- amorphous oxide with a metal composition of In:Ga:Zn = 1:1:2, In atom (neighbours O at 2.16, 2.18, 2.18, 2.25, 2.26 and 2.31 Å; nearest metal Zn at 3.03 Å; 4.94 Å from the defect) at an O vacancy (charge +1; the missing O was bonded to 1 In and 3 Zn; nearest metals Zn at 1.9 Å, In at 1.9 Å, Zn at 2.3 Å, Zn at 2.5 Å and Zn at 3.5 Å): HSE06 on r2SCAN geometries (remark: a learned potential made the glass; this form is never the stable one in HSE06) integrated s spin density within the atom's PAW sphere 0.001 electrons, p contribution to the atom's net spin in its projector augmented-wave (PAW) sphere 0.001 electrons, atomic d spin population ρd within the PAW radius 0.000 electrons
- amorphous oxide with a metal composition of In:Ga:Zn = 1:3:6, O atom (neighbours Ga at 1.83 Å (which has 3 O), Zn at 1.97 Å (4 O), Zn at 2.01 Å (4 O), Zn at 2.22 Å (4 O); 3.1 Å from the defect) at an O vacancy (charge +1; the missing O was bonded to 1 Ga and 3 Zn; nearest metals Zn at 1.8 Å, Ga at 1.8 Å, Zn at 2.4 Å, Zn at 2.7 Å and Zn at 3.3 Å): LAK on r2SCAN geometries (remark: a learned potential made the glass; this form is never the stable one in HSE06) integrated s spin density within the atom's PAW sphere 0.004 electrons, p contribution to the atom's net spin in its projector augmented-wave (PAW) sphere 0.065 electrons
- InGaZnO4 with an amorphous structure, In atom (neighbours O at 2.06, 2.07, 2.17 and 2.21 Å; nearest metal In at 2.93 Å; 1.86 Å from the defect) with the most spin in its sphere at an O vacancy (charge +1; the missing O was bonded to 2 In and 1 Zn; nearest metals In at 1.9 Å, In at 1.9 Å, Zn at 2.9 Å, Zn at 3.4 Å and Ga at 3.6 Å): HSE06 on r2SCAN geometries (remark: a learned potential made the glass; this form is never the stable one in HSE06) integrated s spin density within the atom's PAW sphere 0.087 electrons, p contribution to the atom's net spin in its projector augmented-wave (PAW) sphere 0.080 electrons, atomic d spin population ρd within the PAW radius 0.016 electrons
- amorphous oxide of Ga and Zn in the atomic ratio 5:1, O atom (neighbours Ga at 1.83 Å (which has 3 O), Ga at 1.89 Å (5 O), Zn at 1.92 Å (4 O); 3.25 Å from the defect) at an O vacancy holding one H (charge 0; as H on metal; the missing O was bonded to 3 Ga; nearest metals Ga at 1.6 Å, Ga at 1.8 Å, Ga at 2.0 Å, Ga at 3.5 Å and Ga at 3.5 Å): LAK on r2SCAN geometries (remark: a learned potential made the glass; the structure isn't a minimum in HSE06; this form is never the stable one in HSE06) integrated s spin density within the atom's PAW sphere 0.003 electrons, p contribution to the atom's net spin in its projector augmented-wave (PAW) sphere 0.054 electrons